compound	symmetry	functional	result	experiment
Bi2 O6 Sr1	P-31m	PBE0	computed band gap 3.5 eV	optical gap = 2.0 eV (diffuse reflectance)
HgIn4P4Se	R3m	MACE-MPA-0 (machine-learned potential)	volume 27 Å³ per atom	-